DFT results

DFT-r2SCAN predicts that a two-dimensional crystal of Si2Te (Cmcm, orthorhombic) (1 monolayer) has a near-Fermi-level density of states (DOS, window half-width ≈ 0.2 eV) of 0.067 states/eV per atom.

DFT-r2SCAN predicts that Zr4PtZn (100) (C2/m, monoclinic) (d_slab = 21.7 Å) (remark: doubtful: it includes the strain energy of another functional's geometry) has a surface energy of 2.16 J m-2.

MACE-MPA-0 (machine-learned potential) predicts that copper incorporated on the cobalt sublattice in Ru3CoAl4 (P4/mmm, tetragonal) (substituted fraction x = 1/4) has a substitution energy E_sub of 0.42 eV.

r2SCAN+rVV10+SOC predicts that gold incorporated on the copper sublattice in IrCoCuSi (F-43m, cubic) (substituted fraction x = 1/8) has a near-Fermi-level density of states (DOS, window half-width ≈ 0.4 eV) of 0.603 states/eV per atom.

DFT-PBEsol gives AgAl (001) (Pmmn, orthorhombic) (d_slab = 4.7 Å) a surface energy of 1.41 J m-2.

MACE-MPA-0 (machine-learned potential) predicts that the (010) surface of Sr2UCu2S5 (C2/m) (5.9 Å film) has a surface energy of 0.73 J m-2.

DFT-HSE06 predicts that MgAu2AgAl2 (P-3m1, trigonal) has a near-Fermi-level density of states (DOS, window half-width ≈ 0.2 eV) of 0.209 states/eV per atom.

DFT (LDA) gives hafnium incorporated on the niobium sublattice in niobium oxide arsenate (NbAsO5) (P4/n, tetragonal) (substituted fraction x = 1/4) a total spin moment ms of the cell of 1 Bohr magnetons.

DFT-PBEsol gives Ta3Al2C (P4132, cubic) an average volume per atom of 14.5 Å³ per atom.

DFT-r2SCAN predicts that YAlN2 (P4/mmm, tetragonal) has an effective mass of electrons of 0.13 m_0.

DFT (LDA) predicts that Ag2GeS2Se (110) (Cmc21, orthorhombic) (d_slab = 6.0 Å) has a calculated band gap of 1.60 eV.

DFT-PBEsol predicts that Y8Co3CuS4 (Cm) has an E_f of -1.19 eV per atom.

DFT-r2SCAN gives Cu3BiS4 (Pmn21, orthorhombic) a lattice parameter a of 7.633 angstrom, a lattice constant b of 6.565 angstrom, a lattice parameter c of 6.435 angstrom, a density of 5.435 g/cm³, a mean distance to the closest neighbouring atom of 2.311 angstrom and a shortest nearest-neighbor distance of 2.250 angstrom.

r2SCAN+SOC predicts that In substituting for Sn in WSnS2Se2 (P-6m2) (1 in 4) has a near-Fermi-level density of states (DOS, window half-width ≈ 0.4 eV) of 0.240 states/eV per atom.

PET-OMat-S (machine-learned potential) gives RuIr4Co3 (P4/mmm, tetragonal) a Hill-averaged shear modulus GH of 166.0 GPa, a Young's modulus E in the Hill approximation of 408.0 GPa, an elastic modulus C11 of 504.8 GPa, an elastic modulus C12 of 81.39 GPa, an elastic modulus C13 of 172.8 GPa and an elastic modulus C33 of 393.4 GPa.

DFT-PBEsol gives a (110) thin film of CrRh4 (approximately 13 Å thick, {210} in cubic notation, with iridium replacing the outermost rhodium) a near-Fermi-level density of states (DOS, window half-width ≈ 0.2 eV) of 1.306 states/eV per atom, a near-EF spin polarization of 14.65 % and a highest spin moment of any atom of 1.385 Bohr magnetons.